Simulation summary

compound	symmetry	case	method	remark	result
SnGeSeTe	Pmm2	-	DFT-LDA	without LO-TO splitting	top zone-centre optical mode 164 cm⁻¹
ScCu2GaO4	P-3m1	+1.5% biaxial strain in the (0001) plane	MACE-MPA-0 (machine-learned potential)	-	mean atomic volume 12.7 Å³ per atom